Calculated properties

PBE0 run on CsOH (space group Cmc21) finished: calculated E_gap = 6.04 eV
PBE+U run on pyrite iron disulphide finished: calculated E_gap = 0.59 eV
r2SCAN meta-GGA run on B3 beryllium monosulfide finished: calculated E_gap = 3.60 eV; vs experiment: band gap = 5.5 eV
GLLB-SC run on BiVO2(SeO3)2 (space group P21/c), on the r2SCAN structure finished: calculated E_gap = 3.05 eV